DFT results

Lu on the Hf site (Lu_Hf) in baddeleyite-type hafnium(IV) oxide (charge 0, spin 1/2, about C1 symmetry, nucleus: O with 3 Hf at 2.04 to 2.20 Å, 2.69 Å from the atom with the most spin) was studied in r2SCAN on HSE06 geometries (remark: a lower, rearranged state exists), where its ¹⁷O quadrupolar coupling constant C_Q equals -1.75 MHz and its N↑ − N↓ in the atom's Voronoi cell equals 0.078 electrons.
Within r2SCAN on HSE06 geometries, a Fe–Zn defect pair (Fe_Ga–Zn_Ga) in monoclinic gallium sesquioxide (charge -1, spin 5/2, on the Ga site with 4 O at a mean 1.84 Å and the Ga site with 6 O at a mean 2.00 Å, about C1 symmetry, nucleus: O with 2 Ga at 1.84 to 1.94 Å and 1 Fe at 1.97 Å, 1.97 Å from the atom with the most spin) is found to have a ¹⁷O quadrupolar coupling constant C_Q of 4.10 MHz and a N↑ − N↓ in the atom's Voronoi cell of 0.147 electrons.